TaCoSi [Pnma] was studied in r2SCAN+rVV10, where its formation energy equals -0.7 eV per atom.
Within r²SCAN, SrPdIn4 [Cmcm] is found to have a formation energy of -0.6 eV per atom.
YAuS2 [P63/mmc] was studied in r²SCAN, where its formation energy equals -1.5 eV per atom.
Ti13Ni2 [P-1] was studied in r2SCAN+rVV10, where its formation energy equals -0.1 eV per atom.
Sr2Pd3Bi5 [Cmc2_1] was studied in r2SCAN+rVV10, where its formation energy equals -0.6 eV per atom.
Within r²SCAN, Pd2Al13 [P-1] is found to have a formation energy of -0.2 eV per atom.
Within r²SCAN, TaMo2B2 [P4/mbm] is found to have a formation energy of -0.5 eV per atom.
Within r2SCAN+U, trisodium hexafluorochromate [P2_1/c] is found to have a formation energy of -3.1 eV per atom.